First-principles data

| compound | space group | case | method | remark | result | experiment |
|---|---|---|---|---|---|---|
| Li6Cu2In | Immm | - | SOGGA11 | - | formation energy -0.24 eV/atom | - |
| FeCoAl4O8 | F-43m | - | DFT (PBEsol) | not the ground state | elastic constant C44 121.2 GPa; largest spin moment on one atom 3.320 μB; Poisson's ratio (Hill average) 0.317; longitudinal speed of sound in a polycrystal 8.524 km/s; transverse speed of sound in a polycrystal 4.415 km/s; elastic Debye temperature 694.2 K | - |
| Hf4Ru5Li | P4/mmm | - | r2SCAN meta-GGA | - | shear modulus (Hill average) 74.23 GPa; Young's modulus (Hill average) 195.2 GPa; elastic constant C11 345.2 GPa; elastic constant C12 106.6 GPa; elastic constant C13 95.68 GPa; elastic constant C33 302.4 GPa | - |
| Cr2TiNbN4 | Cm | - | PET-OMat-S (machine-learned potential) | - | volume 9.6 Å³/atom | - |
| BaPtSi3 | I4mm | (001) biaxial strain, ε = -3% | r2SCAN meta-GGA | - | density of states within about 0.2 eV of the Fermi level 0.292 states/eV per atom; energy relative to the unstrained cell 22.20 meV/atom; mean in-plane stress, positive in tension -6.252 GPa | - |
| ZnIr2Ge | Fm-3m | - | r2SCAN meta-GGA | - | density of states within about 0.2 eV of the Fermi level 0.386 states/eV per atom | - |
| Y3P2Bi | P-3m1 | at 4 GPa | DFT (PBEsol) | - | density of states within about 0.4 eV of the Fermi level 0.288 states/eV per atom | - |
| Pd6S | R-3m | - | DFT (PBEsol) | without LO-TO splitting | highest zone-center phonon 243 cm-1 | - |
| barium iron tantalate (Ba2FeTaO6) | P4/mmm | (001) biaxial strain, ε = -0.8% | r2SCAN meta-GGA | not the ground state | density of states within about 0.2 eV of the Fermi level 0.161 states/eV per atom; spin polarisation near the Fermi level -72.03 %; largest spin moment on one atom 3.959 μB; energy relative to the unstrained cell 2.101 meV/atom; mean in-plane stress, positive in tension -2.789 GPa | - |
| PbVF6 | R-3m | - | HSE06 hybrid DFT | - | magnetic moment 0.12 μB/atom | - |
| Ni5CuGa4 | P4/mmm | (001) in-plane biaxial strain of -2.4%, no out-of-plane cell relaxation | r2SCAN meta-GGA | - | mean distance to the nearest neighbour 2.430 Å; shortest distance from Ni to its first shell of neighbours 2.402 Å; longest distance from Ni to its first shell of neighbours 2.877 Å | - |
| C8H7AsO2 | P21 | - | DFT-LDA | - | electron effective mass 2.81 m_e | - |
| Al8N4AsP3 | Cm | uniaxial strain ∥ [010]: +2.25% | OFR2 | - | energy relative to the unstrained cell 4.523 meV/atom; uniaxial stress, positive in tension 4.153 GPa | - |
| YInCl6 | C2/m | - | r²SCAN+D3(BJ) | - | electron effective mass 1.02 m_e | - |
| FeCo3Si2 | C2/m | at 10 GPa | MACE-MPA-0 (machine-learned potential) | - | volume 10.4 Å³/atom | - |
| BaSrCa2P2O | I4mm | - | r2SCAN meta-GGA | - | volume 24.8 Å³/atom | - |
| CSe2 | Cmce | at 3 GPa | HSE06 hybrid DFT | - | computed band gap 1.84 eV | - |
| Fe3Al | Fm-3m | - | r2SCAN meta-GGA | doubtful | orbital moment of the most magnetic element 0.051 μB | - |
| PbGe2Cl6 | C2/m | - | vdW-DF-cx | - | electron effective mass 0.51 m_e | - |
| Cu2GeS3 | Imm2 | at 5 GPa | r2SCAN meta-GGA | - | lattice constant a 3.672 Å; lattice constant b 10.92 Å; lattice constant c 5.189 Å; density 4.725 g/cm³; mean distance to the nearest neighbour 2.210 Å; shortest distance from S to its first shell of neighbours 2.183 Å | Cu2GeS3 (α, tetragonal) at ambient pressure: density = 4.46 g/cm³ (experimental) |
| LaLi2BiS4 | P2/m | - | MACE-MPA-0 (machine-learned potential) | - | formation energy -1.29 eV/atom | - |
| Ag2BiSbS2Cl4 | Amm2 | - | PBEsol+D3(BJ) | - | hole mass (harmonic mean over directions) 0.800 m_e | - |
| TiRh2Al5 | Cm | +0.8% uniaxial strain along [001] | HSE03+SOC | - | computed band gap 0.00 eV | - |
| CrAu6In | P4/mmm | FM state | r²SCAN-L | - | density of states within about 0.4 eV of the Fermi level 0.400 states/eV per atom; spin polarisation near the Fermi level 6.51 %; largest spin moment on one atom 3.861 μB | - |